Calculated properties

rhombohedral Rb3Tl3SrBr8 (space group R-3m, #166) was studied in HSE06, where its calculated band gap equals 4.4 eV.

triclinic Ca5Ge3O11 (space group P-1, #2) was studied in HSE06, where its calculated band gap equals 5.2 eV.

monoclinic Na2UZrN4 (space group P2/m, #10) was studied in HSE06, where its calculated band gap equals 2.2 eV.

Within HSE06, trigonal barium metatantalate (space group P-31m, #162) is found to have a calculated band gap of 6.0 eV. Measurements on BaTa2O6 (orthorhombic) find a band gap of 4.1 eV.

Within HSE06, monoclinic MnSn5Se6 (space group C2/m, #12) is found to have a calculated band gap of 0.4 eV.

FeF3 (space group R-3) was studied in HSE06, where its calculated band gap equals 5.2 eV.

rhombohedral K7N12Cl (space group R-3, #148) was studied in HSE06, where its calculated band gap equals 1.0 eV.

orthorhombic KTm2Cu3Se5 (space group Cmcm, #63) was studied in HSE06 (remark: 4f levels left out), where its calculated band gap equals 2.0 eV.

Within HSE06, monoclinic Yb2SiS4 (space group P21/m, #11) is found to have a calculated band gap of 2.0 eV.

Within HSE06, trigonal LiNpSnCl6 (space group P-31c, #163) is found to have a calculated band gap of 3.4 eV.

Within HSE06, tetragonal SnGeSi2 (space group I-42d, #122) is found to have a calculated band gap of 1.1 eV.

monoclinic HgUO2(TeO3)2 (space group C2/m, #12) was studied in HSE06, where its calculated band gap equals 3.9 eV.

Within HSE06, monoclinic ZnCrF5 (space group P21/c, #14) is found to have a calculated band gap of 4.9 eV.

Within HSE06, tetragonal Rh4Pd2In2C (space group P4/mmm, #123) is found to have a calculated band gap of 0.0 eV.

Within HSE06, hexagonal La3S5 (space group P63/mcm, #193) is found to have a calculated band gap of 0.0 eV.

Within HSE06, triclinic C4H12Cu3N20 (space group P-1, #2) is found to have a calculated band gap of 2.4 eV.

trigonal WMo3Te6Se2 (space group P3m1, #156) was studied in HSE06, where its calculated band gap equals 0.4 eV.

tetragonal Sr2Pt4GaGe3 (space group P-4m2, #115) was studied in r2SCAN, where its calculated band gap equals 0.0 eV.

Within HSE06, monoclinic Ba2SnSbAs (space group P21/m, #11) is found to have a calculated band gap of 0.3 eV.

tetragonal Fe2Rh4ZnGa (space group P4/mmm, #123) was studied in r2SCAN, where its calculated band gap equals 0.0 eV.

Within HSE06, trigonal Y6MnGe2S14 (space group P3, #143) is found to have a calculated band gap of 2.7 eV.

orthorhombic Ba3In2Sn3 (space group Cmcm, #63) was studied in HSE06, where its calculated band gap equals 0.0 eV.

orthorhombic GdCoRu (space group Imma, #74) was studied in HSE06, where its calculated band gap equals 0.0 eV.

tetragonal Sn3Te (space group P4/mmm, #123) was studied in HSE06, where its calculated band gap equals 0.0 eV.

Pb2Cu(BO3)2 (space group P21/c) was studied in HSE06, where its calculated band gap equals 3.6 eV.

Within HSE06, monoclinic PdPtF5 (space group C2/c, #15) is found to have a calculated band gap of 0.0 eV.

triclinic C15H12Br2N2 (space group P-1, #2) was studied in r²SCAN+rVV10, where its calculated band gap equals 3.1 eV.

monoclinic Ca2Ti2O5Se2 (space group C2/m, #12) was studied in HSE06, where its calculated band gap equals 1.0 eV.

Within HSE06, Eu3RuO7 (space group Cmcm) is found to have a calculated band gap of 2.4 eV.

Within r²SCAN+rVV10, orthorhombic SnSb2Te4 (space group Cmcm, #63) is found to have a calculated band gap of 0.0 eV.

Within HSE06, orthorhombic lithium tartrate (space group C2221, #20) is found to have a calculated band gap of 6.2 eV.

Within HSE06, Cs6PdBi2 (space group R-3m) is found to have a calculated band gap of 0.1 eV.